Task: estimate the B3LYP result for SnGeBiSb3Te8 in No. 6 (remark: doubtful: it includes the strain energy of another functional's geometry).
Answer: E_mix (ref. Ge2BiSb3Te8 and Sn2BiSb3Te8, both Pm) 4.018 meV/atom